Lu on Hf's site next to a vacancy of O in monoclinic HfO2 in P21/c (on the O site with 3 Hf neighbours at a mean 2.08 Å, net spin 1 μB at charge 0 and 0 μB at charge -1) was studied in r2SCAN + one-dimensional multiphonon theory with HSE06 coupling (remark: such values missed their lab check badly, and real capture can be far faster), where its direct multiphonon electron capture cross-section at room temperature, charge state 0 equals 5e-16 cm².
Within HSE06 + one-dimensional multiphonon theory, Mg on Si's site next to Si on C's site in 4H-SiC in P63mc (on the quasi-cubic site of C and the quasi-cubic site of Si, net spin 1 μB at charge -1 and 0 μB at charge -2) (remark: the pair isn't bound at some charges; depends on where the coupling is taken; such values missed their lab check badly, and real capture can be far faster) is found to have a direct multiphonon electron capture cross-section at room temperature, charge state -1 of 1e-19 cm², a direct multiphonon electron capture cross-section at 150 K, charge state -1 of 2.3e-20 cm², a direct multiphonon electron capture cross-section at 450 K, charge state -1 of 2.4e-19 cm², a direct multiphonon rate coefficient for electron capture at room temperature into the defect with initial charge q = -1 of 2e-12 cm³/s and an activation energy of the electron capture cross-section near 300 K, charge state -1 of 0.05 eV.
Within r2SCAN + one-dimensional multiphonon theory with HSE06 coupling, Pt on Ti's site in rutile TiO2 in P42/mnm (net spin 2 μB at charge +2 and 1 μB at charge +1) (remark: the spin is unsure; depends on the cell's size; the host also self-traps holes; from an extrapolated curve; such values missed their lab check badly, and real capture can be far faster) is found to have a direct non-radiative multiphonon capture cross-section for holes at room temperature, defect initially in charge state +1 of 5.7e-17 cm².
Within HISS + one-dimensional multiphonon theory with HSE06 coupling, Ta in an interstitial position in gallium(III) nitride (GaN) (net spin 1 μB at charge +4 and 0 μB at charge +3, in a metastable form at charge +3) (remark: the same atoms are lower as another defect; an unsure charge correction; the repulsion is overstated; such values missed their lab check badly, and real capture can be far faster) is found to have a direct non-radiative multiphonon capture cross-section for holes at room temperature, defect initially in charge state +3 of 1.7e-20 cm².
The complex formed by a substitutional P impurity at the Si site and a N vacancy in β-silicon nitride (on the N site with 3 Si neighbours at a mean 1.74 Å, net spin 0 μB at charge 0 and 1 μB at charge -1) was studied in HISS + one-dimensional multiphonon theory with HSE06 coupling (remark: one charge is never the lowest (negative U); depends on where the coupling is taken; such values missed their lab check badly, and real capture can be far faster), where its direct multiphonon electron capture cross-section at room temperature, charge state 0 equals 9.2e-17 cm².
The Si self-interstitial in silicon (Si) (net spin 1 μB at charge +1 and 0 μB at charge 0, in a metastable form at charge +1) was studied in HISS + one-dimensional multiphonon theory with HSE06 coupling (remark: one charge is never the lowest (negative U); one vibration describes it poorly; from an extrapolated curve; such values missed their lab check badly, and real capture can be far faster), where its direct non-radiative multiphonon capture cross-section for holes at room temperature, defect initially in charge state 0 equals 3.7e-15 cm².
Within HSE06 + one-dimensional multiphonon theory, a substitutional Au impurity at the Hf site in HZO (HfZrO$_4$) in Pc (net spin 0 μB at charge -1 and 1 μB at charge -2) (remark: the host also self-traps holes; other routes probably dominate; depends on where the coupling is taken; such values missed their lab check badly, and real capture can be far faster) is found to have a direct non-radiative multiphonon capture cross-section for holes at room temperature, defect initially in charge state -2 of 9e-21 cm², a direct non-radiative multiphonon capture cross-section for holes at 150 K, defect initially in charge state -2 of 2.7e-21 cm², a direct non-radiative multiphonon capture cross-section for holes at 450 K, defect initially in charge state -2 of 5.3e-20 cm², a direct multiphonon rate coefficient for hole capture at room temperature into the defect with initial charge q = -2 of 6.6e-14 cm³/s and an E$_a$(σ$_p$) near 300 K, q = -2 before capture of 0.09 eV.
Ag in an interstitial position in alpha-aluminum oxide (net spin 1 μB at charge +2 and 0 μB at charge +1) was studied in r2SCAN + one-dimensional multiphonon theory with HSE06 coupling (remark: the same atoms are lower as another defect; from an extrapolated curve; other routes probably dominate; depends on where the coupling is taken; such values missed their lab check badly, and real capture can be far faster), where its direct non-radiative multiphonon capture cross-section for holes at room temperature, defect initially in charge state +1 equals 1.5e-21 cm².
Within HISS + one-dimensional multiphonon theory with HSE06 coupling, the complex formed by a Zn-on-Ga antisite defect and a Ga vacancy in IGZO (InGaZnO$_4$) in P2/m (with its cations ordered, net spin 1 μB at charge -1 and 0 μB at charge -2) (remark: one charge is never the lowest (negative U); the spin is unsure; the pair isn't bound at some charges; such values missed their lab check badly, and real capture can be far faster) is found to have a direct multiphonon electron capture cross-section at room temperature, charge state -1 of 5.7e-18 cm².